Within r²SCAN + defect scattering theory, the Cr_Al defect in Al2Cu (I4/mcm) (remark: not checked against measurements; the functionals differ widely) is found to have an average residual resistivity per at.% over crystal directions, dilute limit of 7.89 μΩ cm per at.%, a dρ_0,a/dc (c → 0) of 8.37 μΩ cm per at.% and a Δρ0,c per at.% in the dilute limit of 6.92 μΩ cm per at.%. Within r²SCAN + defect scattering theory, W vacancy in W (Im-3m) (remark: spin-orbit coupling would change it) is found to have a Δρ0/c in the dilute limit of 13.4 μΩ cm per at.%.